DFT results

## CePdCl6 (P-1)
r2SCAN+rVV10 results
band centre from the valence band top (filled shells, Cl 3p): -2.47 eV

## thallium bismuth plutonium telluride Tl3BiPu2Te6 (No. 12)
r2SCAN+rVV10 results
band centre from the valence band top (filled shells, Te 5p): -2.11 eV